formula; symmetry; system; method; remark; result
W₄SeTe₇; Pm; neutral interstitial hydrogen, supercell size: 24 atoms; rev-vdW-DF2; -; largest host-atom relaxation distance 0.082 Å
TiSiN2O; Cc; neutral Si vacancy, 30-atom cell; PBE0; doubtful; theoretical largest Eg near the Fermi energy 2.772 eV